DFT results

the RPA on the spins' coupling (on r²SCAN+U's orbitals) predicts that Ti₂V₄O₉ [P3̄c1, No. 165] has an E_AFM − EFM (RPA) of -92 meV per magnetic atom.
PBEsol+DMFT at 600 K gives BaZnCoF7 [P21/c] a proportion of states on the magnetic ions at that gap's poorer edge of 10 %.
r2SCAN predicts that HfGaGe [Cmcm, No. 63] has a shear modulus μ of 75.6 GPa and an elastic modulus (E) of 187 GPa.
r²SCAN+rVV10 predicts that half-Heusler ScPdSb [F-43m] has a net magnetic moment μ of 0.00 μ_B/atom.
HSE06 predicts that SrMg5Bi4 [P-3m1] has a theoretical minimum direct band gap of 0.67 eV.
r2SCAN predicts that the (100) facet of half-Heusler MgCuSb has an E_vac − EF of 4.00 eV.
r2SCAN gives Rh₅Ga₂As [Pbam, No. 55] a bulk modulus of 204 GPa.
r2SCAN predicts that MgIn [P4/mmm] has a bulk modulus of 48 GPa.
r2SCAN gives GdZnGe [P63/mmc] a bulk modulus of 83 GPa.
r2SCAN gives the (201) facet of Li₆Ti₂O₇ [C2/c, No. 15] an E_vac − E_VBM of 5.53 eV.
r2SCAN predicts that the (001) facet of ZrNbGa [I4/mmm, No. 139] has an E_vac − EF of 3.25 eV.
HSE06 predicts that Ca₃Mo₂O₇ [Cmc2₁, No. 36] has a mean AM spin splitting at the HSE06 level of 0.016 eV.